Calculated properties

With GGA-PBEsol, we obtain for Bi₄PO₄Br (C2/m) a mean distance between the bromine site and the 22 closest atoms of 3.638 Å.